- Si<sub>0.5</sub>Ge<sub>0.5</sub>(100)(2×1) with one H at each end of every dimer, after taking up 3.3 × 10¹⁴ HCl/cm², recoil ejection of H from the surface, kick along the outward normal to the H atom, which has 1 H-Ge bond to the surface and lies 2.10 Å below the highest atom, 1.22 nm² cell at 0 K, one trajectory after a recoil of 3.337 eV: r2SCAN molecular dynamics restoring force on the hydrogen atom at t = 2.26 fs 2.71 eV/Å, restoring force on the hydrogen atom at t = 5.26 fs 2.21 eV/Å, restoring force on the hydrogen atom at t = 9.77 fs 0.69 eV/Å, restoring force on the hydrogen atom at t = 16.15 fs 0.27 eV/Å, restoring force on the hydrogen atom at t = 24.37 fs 0.10 eV/Å